Computed values

formula; space group; case; method; remark; result
non-crystalline In-Ga oxide of metal composition In:Ga = 2:1; -; "O atom (bonded to 2 In and 1 Ga; 3.59 Å from the defect) at an O vacancy (charge 0; the missing O was bonded to 4 In; nearest metals In at 1.8 Å, In at 2.1 Å, In at 2.3 Å, In at 2.7 Å and Ga at 3.7 Å)"; DFT-r2SCAN; "not checked against measurements; a learned potential made the glass; with the core hole its sign may differ"; "initial-state O 1s core-level shift (CLS) from the mean O binding energy in the defect-free film -0.04 eV; change in the atom's initial-state O 1s binding energy on introducing the defect 0.12 eV"
argutite (GeO2); -; Ir incorporated on the Ge sublattice, lowest-energy configuration for each charge state; DD-r2SCAN; "the supercell may bias an open shell's anisotropy; not checked against measurements"; "rate of change of formation energy with (001) in-plane biaxial tensile strain at charge 0 -40 meV/%; slope of defect formation energy vs. axial tensile strain, uniaxial stress in the [100] direction, q = 0 -10 meV/%"
ZrO2:(Mg,W) in the polar Pca2₁ phase, on 6.25% and 6.25% of cation sites respectively; -; zero external stress, random alloy modelled by one Zr28Mg2W2O64 SQS; r2SCAN+rVV10; -; "average volume per cation 33.56 Å^3; mean polar shift of the anions from ideal fluorite positions 0.274 angstrom"
SiH2Cl2(ads) → SiH2Cl(ads) + Cl(ads) on Si-terminated NbSi2(10-12), CH3-precovered at 7.8 nm⁻²; -; supercell area of 1.53 nm²; harmonic transition-state theory on r2SCAN+rVV10//rev-vdW-DF2; "the same calculation in rev-vdW-DF2 missed its lab check on clean surfaces' barriers; the surface itself rearranges; it may split as it lands; the layer rearranges into a higher form than its reference, and a lower one may exist; may include a further rebuilding of the surface"; "log₁₀ of the forward rate constant kf (s⁻¹) at 200 °C 0.7; log₁₀ of the forward rate constant kf (s⁻¹) at 300 °C 2.4; log₁₀ of the forward rate constant kf (s⁻¹) at 400 °C 3.6"
amorphous In-Ga-Zn oxide (In:Ga:Zn = 3:2:1); -; O atom (neighbours Ga at 1.88 Å (which has 4 O), Ga at 1.88 Å (4 O), Ga at 2.05 Å (5 O)), defect-free, quenched sample 3; LAK ΔSCF on r2SCAN geometries; "not checked against measurements; a learned potential made the glass"; EB(O 1s) − ⟨EB(O 1s, defect-free film)⟩ 0.41 eV
Pt(111)/Pca2_1-Hf0.5Zr0.5O2(111)/Pt(111) junction in short circuit; -; 6 cation planes thick, ordered alloy, fcc Pt strained to fit the film, abrupt single-domain model, polarization counted from cubic fluorite, with Al in place of all the outermost cations and 1/2 O removed for each outermost cation at its top interface, at the top electrode; LDA on r2SCAN+rVV10 geometries; "the same calculation in r2SCAN+rVV10 missed its lab check; an electrode reconstructed; includes any change in the interface's bonding"; change in electron Schottky barrier height on polarization reversal (P away from minus toward the electrode) -0.45 eV
rhombohedral Bi2Se3; R-3m; interstitial C; r2SCAN+rVV10 with HSE06 band edges; "a lower state may be missing; this method missed its lab check"; most positive stable charge state 4 e
polar o-Hf0.25Zr0.75O2 with 12.5% of the cations replaced by Y and 3.12% of the O sites left vacant as compensation; -; zero external stress, random alloy modelled by one Zr21Hf7Y4O62 SQS; HSE06 on r2SCAN+rVV10 geometries; "not checked against measurements; a more distorted form of the stress-free polar phase is lower"; calculated energy gap (counting any defect levels) 5.18 eV
wurtzite ZnO doped with 33.3% Mn on the cation sites; -; zero external stress, random alloy modelled by one Zn32Mn16O48 SQS; DFT-HSE06; "the same calculation in r2SCAN+rVV10 missed its lab check; an electronic state is unsure"; "high-frequency dielectric constant perpendicular to the c axis 3.85; ε∞ parallel to c 3.91"
a-InGaZnO (In:Ga:Zn = 5:1:6); -; "O atom (bonded to 1 In and 3 Zn; 3.43 Å from the defect) at an O vacancy (charge +2; the missing O was bonded to 4 Zn; nearest metals Zn at 2.0 Å, Zn at 2.1 Å, Zn at 2.1 Å, Zn at 2.3 Å and Ga at 3.3 Å)"; HSE06 on r2SCAN geometries; "such values missed their lab check; a learned potential made the glass; the sign means little, as η is near 1"; oxygen-17 quadrupolar coupling C_Q 1.56 MHz
bare Ru(0001); -; ordered monolayer of the carboxylic acid C8H8O2 (R-COOH → RCOO* + ½ H2, R = benzyl), 3.97 molecules per nm², 2 per cell; rev-vdW-DF2; "this kind of calculation missed its lab check; such changes were mostly too negative"; work function shift relative to the uncoated surface -1.35 eV
clean α-Al2O3(0001) slab; -; "F atom (in C5HF6O2; bonded to C; one of 6 alike) of reacted hexafluoroacetylacetone (enol) (split into C5HF6O2 (on Al) and H (on O)), θ = 0.73 nm⁻²"; r2SCAN ΔSCF on r2SCAN+rVV10 geometries; "not checked against measurements; other products may be lower"; "core-level F 1s binding-energy shift relative to F bonded to C in gaseous Hhfac, a mean over 6 such atoms -0.69 eV; initial-state part of the F 1s shift (relative to F bonded to C in gaseous Hhfac, a mean over 6 such atoms) 0.07 eV; final-state (screening) part of the F 1s shift (relative to F bonded to C in gaseous Hhfac, a mean over 6 such atoms) -0.76 eV"
amorphous Ta72Ti18N10; -; melt-quenched, atoms at rest; PBEsol + Kubo-Greenwood; "the same calculation in r2SCAN missed its lab check on glasses; a learned potential made the glass"; ρ0 143 μΩ cm
bare (010) face of beta-Ga2O3; -; "Cl atom (in AlCl2; bonded to Al, and to Ga of the surface) of reacted AlCl3 (split into AlCl2 (on Ga and O) and Cl (on Ga)), θ = 0.73 nm⁻²"; r2SCAN ΔSCF on r2SCAN+rVV10 geometries; "not checked against measurements; the surface is metastable, as it has a lower form; other products may be lower"; "ΔBE(Cl 2p3/2) vs. Cl bonded to Al in AlCl3(g) -0.46 eV; initial-state component of the Cl 2p3/2 binding energy shift with respect to Cl bound to Al in gaseous AlCl3 1.04 eV; core-hole screening part of the Cl 2p3/2 CLS relative to Cl bonded to Al in an isolated AlCl3 molecule -1.50 eV"
outward diffusion of O at the Pt(111) surface; -; the most weakly bound atom of an adsorbed layer of 14.8 O atoms/nm² (7 per cell), with the others left on the surface, from its most stable site up to 2.15 Å deep to that on the surface; RPBE on rescaled rev-vdW-DF2 geometries; "not checked against measurements; a host atom moved far off its site; metastable, as a structure with a displaced host atom lies lower; the saddle leads to a state with a displaced host atom; not the effective barrier, as the route passes a lower minimum that would trap the atom"; saddle-point energy relative to the initial site, ZPE not included 1.11 eV
free-standing (101)-oriented anatase TiO2 film (I41/amd, 6 cation layers thick); -; (2×1) surface supercell, unpassivated, 2 Gd_Ti + 1 V_O per 39 Å², dopants in the top cation layer; one-shot HSE06 on r2SCAN+rVV10 orbitals and geometries; the same calculation in r2SCAN+rVV10 missed its lab check; segregation energy relative to the film center (negative if favorable) -0.353 eV per Gd